Simulation summary

CsNaMn4P4 in P4/mmm
functional: r²SCAN
max. atomic moment: 3.58 μ_B
magnetisation μ0M: 0.00 T
absolute spin polarisation at the Fermi level: 0.0 %
energy of the lowest non-ferromagnetic order relative to the ferromagnetic state: -352 meV per magnetic atom

Na2CrOsO6 in R-3
functional: r²SCAN
max. atomic moment: 2.02 μ_B
magnetisation μ0M: 0.22 T
absolute spin polarisation at the Fermi level: 74 %
energy of the lowest non-ferromagnetic order relative to the ferromagnetic state: 37 meV per magnetic atom

KZnMnF6 in Fddd
functional: r²SCAN
max. atomic moment: 3.30 μ_B
magnetisation μ0M: 0.38 T
absolute spin polarisation at the Fermi level: 100 %
energy of the lowest non-ferromagnetic order relative to the ferromagnetic state: 26 meV per magnetic atom

K2AgCuF6 in P4/mmm
functional: r²SCAN
remark: the magnetic order is undecided
max. atomic moment: 0.87 μ_B
magnetisation μ0M: 0.00 T
absolute spin polarisation at the Fermi level: 0.0 %
energy of the lowest non-ferromagnetic order relative to the ferromagnetic state: -1 meV per magnetic atom

K2WF7 in C222_1
functional: r2SCAN+U
remark: the magnetic order is undecided
max. atomic moment: 0.47 μ_B
magnetisation μ0M: 0.06 T
energy of the lowest non-ferromagnetic order relative to the ferromagnetic state: 0.0 meV per magnetic atom

lacunar spinel AlMo4S8 in F-43m
functional: PBE
max. atomic moment: 0.16 μ_B
magnetisation μ0M: 0.05 T
absolute spin polarisation at the Fermi level: 75 %
energy of the lowest non-ferromagnetic order relative to the ferromagnetic state: 6 meV per magnetic atom

LaCo2PtAl5 in I4mm
functional: r²SCAN
max. atomic moment: 0.87 μ_B
magnetisation μ0M: 0.00 T
absolute spin polarisation at the Fermi level: 0.0 %
energy of the lowest non-ferromagnetic order relative to the ferromagnetic state: -1 meV per magnetic atom

RbMnCrF6 in F-43m
functional: PBE
max. atomic moment: 4.14 μ_B
magnetisation μ0M: 0.68 T
energy of the lowest non-ferromagnetic order relative to the ferromagnetic state: 13 meV per magnetic atom

V9O8F2 in R-3m
functional: r2SCAN+rVV10
max. atomic moment: 2.12 μ_B
magnetisation μ0M: 0.18 T
energy of the lowest non-ferromagnetic order relative to the ferromagnetic state: -425 meV per magnetic atom

EuBrCl in Pnma
functional: PBE
max. atomic moment: 6.87 μ_B
magnetisation μ0M: 0.99 T
energy of the lowest non-ferromagnetic order relative to the ferromagnetic state: 2 meV per magnetic atom

Y2Re2O7 in Fd-3m
functional: r²SCAN
max. atomic moment: 1.42 μ_B
magnetisation μ0M: 0.00 T
energy of the lowest non-ferromagnetic order relative to the ferromagnetic state: -78 meV per magnetic atom

TiCl3 in P-31c
functional: r2SCAN+rVV10
max. atomic moment: 0.80 μ_B
magnetisation μ0M: 0.12 T
energy of the lowest non-ferromagnetic order relative to the ferromagnetic state: 0.0 meV per magnetic atom

KLaTc2O6 in P4/mmm
functional: r²SCAN
max. atomic moment: 1.38 μ_B
magnetisation μ0M: 0.00 T
energy of the lowest non-ferromagnetic order relative to the ferromagnetic state: -400 meV per magnetic atom

CaNiSi2O6 clinopyroxene
functional: PBE
max. atomic moment: 1.60 μ_B
magnetisation μ0M: 0.00 T
energy of the lowest non-ferromagnetic order relative to the ferromagnetic state: -6 meV per magnetic atom

Ba2NiTeO6 in R-3m
functional: r2SCAN+U
max. atomic moment: 1.68 μ_B
magnetisation μ0M: 0.00 T
energy of the lowest non-ferromagnetic order relative to the ferromagnetic state: -13 meV per magnetic atom

RbCuBr3 in Pbcn
functional: r²SCAN
max. atomic moment: 0.49 μ_B
magnetisation μ0M: 0.00 T
energy of the lowest non-ferromagnetic order relative to the ferromagnetic state: -9 meV per magnetic atom

Rb2CuF6 in I4/mmm
functional: r²SCAN
remark: the magnetic order is undecided
max. atomic moment: 0.52 μ_B
magnetisation μ0M: 0.08 T
energy of the lowest non-ferromagnetic order relative to the ferromagnetic state: 0.0 meV per magnetic atom

wakefieldite (cerium vanadate)
functional: r2SCAN+U
remark: the magnetic order is undecided
max. atomic moment: 0.91 μ_B
magnetisation μ0M: 0.00 T
energy of the lowest non-ferromagnetic order relative to the ferromagnetic state: -1 meV per magnetic atom

PbCl2-type europium(II) fluoride
functional: r²SCAN
remark: the magnetic order is undecided
max. atomic moment: 6.75 μ_B
magnetisation μ0M: 1.85 T
energy of the lowest non-ferromagnetic order relative to the ferromagnetic state: 0.0 meV per magnetic atom

Na3CdNi4O8 in C2/m
functional: r²SCAN
remark: the magnetic order is undecided
max. atomic moment: 1.54 μ_B
magnetisation μ0M: 0.01 T
absolute spin polarisation at the Fermi level: 57 %
energy of the lowest non-ferromagnetic order relative to the ferromagnetic state: -2 meV per magnetic atom

MnFePt2 in I4/mmm
functional: r2SCAN+rVV10
max. atomic moment: 3.94 μ_B
magnetisation μ0M: 0.11 T
absolute spin polarisation at the Fermi level: 27 %
energy of the lowest non-ferromagnetic order relative to the ferromagnetic state: -147 meV per magnetic atom

Mn3As in Cmcm
functional: r²SCAN
max. atomic moment: 3.60 μ_B
magnetisation μ0M: 0.00 T
absolute spin polarisation at the Fermi level: 0.0 %
energy of the lowest non-ferromagnetic order relative to the ferromagnetic state: -93 meV per magnetic atom

GdMoO4Cl in C2/m
functional: r2SCAN+rVV10
remark: the magnetic order is undecided
max. atomic moment: 6.87 μ_B
magnetisation μ0M: 0.00 T
energy of the lowest non-ferromagnetic order relative to the ferromagnetic state: 0.0 meV per magnetic atom

HfFeAs in Pnma
functional: r²SCAN
max. atomic moment: 2.46 μ_B
magnetisation μ0M: 0.00 T
absolute spin polarisation at the Fermi level: 0.0 %
energy of the lowest non-ferromagnetic order relative to the ferromagnetic state: -32 meV per magnetic atom

Ca2EuP2 in P-3m1
functional: r²SCAN
max. atomic moment: 6.87 μ_B
magnetisation μ0M: 0.59 T
energy of the lowest non-ferromagnetic order relative to the ferromagnetic state: 0.0 meV per magnetic atom

KNiO2 in Pmmn
functional: r2SCAN+rVV10
max. atomic moment: 1.72 μ_B
magnetisation μ0M: 0.00 T

KNaGdTaO5 in P4/nmm
functional: r²SCAN
max. atomic moment: 6.90 μ_B
magnetisation μ0M: 0.62 T
energy of the lowest non-ferromagnetic order relative to the ferromagnetic state: 0.0 meV per magnetic atom

Mn3IrPd2 in P4/mmm
functional: PBE
max. atomic moment: 3.74 μ_B
magnetisation μ0M: 0.00 T
absolute spin polarisation at the Fermi level: 0.0 %
energy of the lowest non-ferromagnetic order relative to the ferromagnetic state: -319 meV per magnetic atom

RbCrTe in P4/nmm
functional: r2SCAN+rVV10
max. atomic moment: 4.04 μ_B
magnetisation μ0M: 0.00 T
energy of the lowest non-ferromagnetic order relative to the ferromagnetic state: -270 meV per magnetic atom

Mn9O8Cl2 in P-4m2
functional: r²SCAN
remark: the magnetic order is undecided
max. atomic moment: 3.89 μ_B
magnetisation μ0M: 0.21 T
energy of the lowest non-ferromagnetic order relative to the ferromagnetic state: -254 meV per magnetic atom

BeTaN2 in P6_3mc
functional: r²SCAN
max. atomic moment: 0.22 μ_B
magnetisation μ0M: 0.23 T
absolute spin polarisation at the Fermi level: 83 %
energy of the lowest non-ferromagnetic order relative to the ferromagnetic state: 0.0 meV per magnetic atom

RhPd8Pb in Amm2
functional: PBE
max. atomic moment: 0.60 μ_B
magnetisation μ0M: 0.00 T
absolute spin polarisation at the Fermi level: 0.0 %
energy of the lowest non-ferromagnetic order relative to the ferromagnetic state: -0.9 meV per magnetic atom